Computed values

Formula, System, Functional, Remark, Result
corundum (Al2O3), "H(i)-Ga(Al) complex, spin magnetic moments of 1 and 0 μB in charge states 0 and -1, respectively", hybrid DFT (HSE06), one charge is never the lowest (negative U), generalised configuration coordinate offset ΔQ between the 0 and -1 charge states 2.89 amu^½ Å; maximum ionic displacement between the 0 and -1 charge states 0.27 angstrom
ferroelectric orthorhombic HfO2, "N(O), O site type: 4 × Hf at mean 2.18 Å, spin polarization 0 μB at q = +5 and 1 μB at q = +4, metastable minimum used for q = +5", DFT (r2SCAN), it has rearranged away from the named sites; one charge is never the lowest (negative U); an unsure charge correction; one charge would lose its carrier to a band; a lower structure may be missing, generalised configuration coordinate offset ΔQ between the +5 and +4 charge states 2.92 amu^½ Å; maximum ionic displacement between the +5 and +4 charge states 0.17 angstrom